Simulation summary

crystal; space group; case; method; mean outward displacement of first-shell atoms from the defect site [Å]; maximum host-atom displacement [Å]
Bi2Sb2S3Te3; No. 8; neutral Bi monovacancy (next to 4 S and 1 Te), 30-atom supercell; PBE+D3(BJ); 0.177; 0.454
Nb3Ta2HfN6; No. 6; neutral Nb monovacancy (site 1 of 3), 24-atom supercell; r²SCAN; 0.069; 0.094
Ge4Si; I-4m2; neutral Ge vacancy (site 1 of 5), 50-atom cell; r²SCAN; -0.227; 0.245
tetragonal titanium dihydride; -; neutral H monovacancy, +1.6% biaxial strain in the (001) plane, 24-atom supercell; GGA-PBEsol; -0.019; 0.056
AgAl6; C2/m; neutral Al-on-Ag antisite, 28-atom cell; GGA-PBEsol; -0.010; 0.029
Nb4CP3; No. 156; neutral Nb monovacancy (site 6 of 8), 48-atom supercell; r²SCAN; -0.187; 0.218
AlNaGe; No. 129; neutral Ge monovacancy, 24-atom supercell; GGA-PBE; -0.078; 0.081
Au5Ca; No. 216; neutral Au monovacancy (16-fold site), 24-atom supercell; GGA-PBEsol; -0.005; 0.017
ReTiSi; No. 189; neutral Re-on-Si antisite (6-fold site), 27-atom supercell; r²SCAN; 0.079; 0.099
VWS2Se2; No. 156; neutral Se-on-S antisite (next to 3 V), 24-atom supercell; PBE+D3(BJ); 0.039; 0.041
CrFe2Al; Fm-3m; neutral Cr-on-Fe antisite, 32-atom cell; GGA-PBEsol; -0.009; 0.048
Nb2W2S3Se5; P3m1; neutral S vacancy (site 3 of 3), 36-atom cell; PBE+D3(BJ); 0.084; 0.142